Computed values

SrLu2O4 in Fddd, K substituting for Sr, 1 in 4; DFT-PBEsol (remark: doubtful: it relaxed to a cell whose proportions differ from the given one's by over 8%); total spin magnetic moment of the cell 0.997 μB; highest spin moment of any atom 0.098 μB
VZn7 in Fm-3m, neutral Zn-on-vanadium antisite defect, 32 atoms per supercell; DFT-PBEsol (remark: doubtful); total spin magnetic moment of the cell 2.144 μB
MgV2O6 in C2/c, Cu replacing Mg, 1 of 4 replaced; DFT-PBEsol; total spin magnetic moment of the cell 1 μB; highest spin moment of any atom 0.599 μB
Si3C in R3, B substituting for C (site 3 of 3), 1 in 12; TASK (remark: doubtful); total spin magnetic moment of the cell 0.500 μB; highest spin moment of any atom 0.017 μB
Na2LaTlI6 in R3, neutral Na vacancy (site 2 of 2), 30-atom cell; DFT-PBEsol (remark: doubtful: the moment doesn't fit the electron count, so bands are partly filled on this k-mesh); total spin magnetic moment of the cell 0.555 μB; highest spin moment of any atom 0.102 μB
SiO2 in P212121, Be replacing Si (site 2 of 2), Be doping level: 12.5%; WC; total spin magnetic moment of the cell 2 μB; highest spin moment of any atom 0.379 μB
ZnGeO3 in Pnma, P replacing Zn, P doping level: 25%; HSE12; total spin magnetic moment of the cell 1 μB; highest spin moment of any atom 0.209 μB
H3Sn2PCO3Cl2 in P-1, As substituting for C, 1 in 4; DFT-r2SCAN; total spin magnetic moment of the cell 1 μB; highest spin moment of any atom 0.163 μB
Li2AgMnCl6 in P1, neutral Cl interstitial, 30-atom cell; r2SCAN+rVV10; total spin magnetic moment of the cell 11 μB; highest spin moment of any atom 3.781 μB
cubic double perovskite Sr2AlNbO6, Ta replacing Sr, 1 of 8 replaced; DFT (LDA); total spin magnetic moment of the cell 0.998 μB; highest spin moment of any atom 0.477 μB
Zn2Mo3O8 in P63mc, vanadium replacing Zn (4-fold site), 1 of 4 replaced; PBEsol+SOC (remark: doubtful: the moment doesn't fit the electron count, so bands are partly filled on this k-mesh); total spin magnetic moment of the cell 1.751 μB; highest spin moment of any atom 1.504 μB; magnitude of the largest atomic orbital magnetic moment 0.035 μB
Cs2Sr2PAs in P4mm, Si replacing As, Si doping level: 25%; LMBJ; total spin magnetic moment of the cell 1 μB
kagome-staircase Ni3V2O8, Zn replacing vanadium, 1 of 4 replaced; optPBE-vdW; total spin magnetic moment of the cell 8.999 μB; highest spin moment of any atom 1.425 μB
Sn6SiO8 in I-4m2, Fe replacing Sn, 1 of 12 replaced; mTASK; total spin magnetic moment of the cell 4 μB; highest spin moment of any atom 3.678 μB
SrAuAs in P63/mmc, neutral missing As atom, 24 atoms per supercell; DFT-PBEsol (remark: doubtful: the moment doesn't fit the electron count, so bands are partly filled on this k-mesh); total spin magnetic moment of the cell 0.663 μB; highest spin moment of any atom 0.029 μB
orthorhombic CaGeO3 perovskite, Pd replacing Ca, 1 of 8 replaced; TASK; total spin magnetic moment of the cell 2 μB; highest spin moment of any atom 1.413 μB
CsZnAs in P-6m2, neutral missing Zn atom, 36 atoms per supercell; r2SCAN+rVV10 (remark: doubtful: the moment doesn't fit the electron count, so bands are partly filled on this k-mesh); total spin magnetic moment of the cell 1 μB; highest spin moment of any atom 0.117 μB
pyrochlore Ca2Ta2O7, Ag replacing Ca, 1 of 8 replaced; vdW-DF2; total spin magnetic moment of the cell 0.999 μB; highest spin moment of any atom 0.431 μB
C15 TiCo2, Re replacing Ti, Re doping level: 12.5%; DFT-PBEsol (remark: doubtful); total spin magnetic moment of the cell 6.438 μB
InGa3TeSe3 in P3m1, Sb replacing Se (site 2 of 3), 1 of 12 replaced; BEEF-vdW (remark: doubtful: the moment doesn't fit the electron count, so bands are partly filled on this k-mesh); total spin magnetic moment of the cell 0.556 μB; highest spin moment of any atom 0.055 μB
MgMoO4 in Cmcm, neutral interstitial Cu, 36 atoms per supercell; PBEsol+U; total spin magnetic moment of the cell 1 μB; highest spin moment of any atom 0.619 μB
AcCd2BiO6 in R3, Ga substituting for Cd (site 2 of 2), 1 in 6; DFT-r2SCAN (remark: doubtful: the moment doesn't fit the electron count, so bands are partly filled on this k-mesh); total spin magnetic moment of the cell 0.875 μB; highest spin moment of any atom 0.180 μB
Sc2BiSbTe6 in P1, Ti replacing Sc (site 2 of 2), 1 of 6 replaced; r2SCAN+rVV10; total spin magnetic moment of the cell 1 μB; highest spin moment of any atom 0.936 μB
ZnCd3Se4 in P-43m, vanadium replacing Zn, 1 of 4 replaced; vdW-DF-cx; total spin magnetic moment of the cell 2.926 μB; highest spin moment of any atom 2.537 μB
delafossite LaCuO2 in R-3m, Na replacing La, 1 of 8 replaced; SOGGA; total spin magnetic moment of the cell 1.995 μB; highest spin moment of any atom 0.159 μB
Sr3MnN3 in Cmcm, Cd replacing Mn, 1 of 4 replaced; DFT-PBEsol; total spin magnetic moment of the cell 2.9 μB; highest spin moment of any atom 1.190 μB
NaAlSe2 in C2/c, I replacing Se, 1 of 16 replaced; PBEsol+D3(BJ) (remark: doubtful: the moment doesn't fit the electron count, so bands are partly filled on this k-mesh); total spin magnetic moment of the cell 0.889 μB; highest spin moment of any atom 0.183 μB
WMo2Se2Te4 in P3m1, P replacing Te (site 2 of 4), 1 of 28 replaced; DFT (LDA); total spin magnetic moment of the cell 0.999 μB; highest spin moment of any atom 0.131 μB
orthorhombic CuGeO3, vanadium replacing Ge, 1 of 8 replaced; DFT (LDA) (remark: not the ground state; doubtful); total spin magnetic moment of the cell 0.000 μB; highest spin moment of any atom 0.000 μB
Ag2Ga2STe3 in C2, Sb substituting for Te (site 1 of 2), 1 in 12; DFT-r2SCAN; total spin magnetic moment of the cell 1 μB; highest spin moment of any atom 0.256 μB
α-NiMoO4, N replacing O (site 3 of 5), N doping level: 6.25%; PBEsol+U; total spin magnetic moment of the cell 7 μB; highest spin moment of any atom 1.683 μB
Ga3Al4BN8 in Cm, neutral Al vacancy (site 2 of 3), 32-atom cell; DFT-r2SCAN (remark: doubtful: the run may have ended in a false, metastable or unconverged electronic or spin state); total spin magnetic moment of the cell 1 μB; highest spin moment of any atom 0.543 μB